TlGaPAs [R3m] / WC / density of states within about 0.2 eV of the Fermi level: 0.034 states/eV per atom
Li2RbSb [#38] / HSE06 (remark: doubtful) / hole mass (harmonic mean over directions): 0.414 m_e
BiPO4 (bismuth orthophosphate) [#88], constrained to the BiVO4 lattice / PBEsol / mean distance to the nearest neighbour: 1.733 Å / mean distance from the P site to its 4 nearest neighbours: 1.573 Å
Sr2Se3 [I41md], on the lattice of Ba2Se3 / PET-OMat-S (machine-learned potential) (remark: without LO-TO splitting) / top optical phonon: 245 cm-1
TaPt5 [Cmmm] / r²SCAN / lattice constant a: 3.932 Å / lattice constant b: 11.83 Å / lattice constant c: 4.009 Å / density: 20.59 g/cm³ / mean distance to the nearest neighbour: 2.738 Å / shortest distance from Ta to its first shell of neighbours: 2.717 Å
ZrHfN2 [P-6m2] / PET-OMAD-S (machine-learned potential) / volume: 11.5 Å³/atom
LiGaSiSe4 [I-4] / r2SCAN+D3(BJ) / mean electronic relative permittivity: 5.434 / long-wavelength refractive index (mean over directions): 2.331 / birefringence (extraordinary less ordinary index): 0.047
AlZr2Sc [#119] / HSE06 / theoretical band gap: 0.00 eV
ordered CdS0.2Se0.4Te0.4 [#160] / MGGAC / density of states within about 0.2 eV of the Fermi level: 0.103 states/eV per atom
InGaAl4P6 [P3m1], -1% biaxial strain in the (0001) plane / PBEsol / energy relative to the unstrained cell: 2.388 meV/atom / mean in-plane stress, positive in tension: -1.829 GPa
ordered Na0.5K1.5S [#115] / r²SCAN / volume: 31.3 Å³/atom
RuMn2Si [#216] / PBEsol+DMFT / largest lasting moment of a d shell in the paramagnet: 3.120 μB / largest instantaneous moment of a d shell: 3.376 μB